crystal; space group; case; method; remark; unpaired electrons (charge +1); unpaired electrons (charge 0)
Dy2OS2; Pnma; F on S's site, site 4c at 0.4 0.25 0.01; r2SCAN with HSE06 band edges; further charges may be stable; 0.00; 1